Calculated properties

With HSEsol, we obtain for S$_{\mathrm{P}}$ in Sr$_3$BPO$_3$ [#194] (12.5% S) a calculated widest gap in the density of states around E$_F$ of 2.319 eV, a calculated energy separation between the highest filled and lowest empty states of 0.000 eV, a total spin magnetic moment of the cell of 1 Bohr magnetons and a largest single-site spin moment (m$_{max}$) of 0.011 Bohr magnetons.

With PBE, we obtain for PtNi$_3$ [#12] a smallest interatomic separation of 2.528 Å.

Calculations on a L10 CoNi(110) slab (8.6 Å film) with PBEsol yield a magnetization M of 1.25 μB per atom.

With PBE, we obtain for Sn substituting for As in Tl3AsO4 [P63] (1 in 4) a substitution energy of 1.85 eV.